Computed values

DFT-r2SCAN predicts that KOsBeH7 (space group P1, #1) has a volume of 11 Å³ per atom. r2SCAN+rVV10 predicts that RuTaO5 (space group P21/c) has a largest local moment of 1.24 μ_B, a saturation magnetisation μ_0M_s of 0.00 T, an absolute DOS spin polarization at EF of 0.00 % and an energetic preference for ferromagnetism over the lowest-lying alternative ordering of -115 meV per magnetic atom.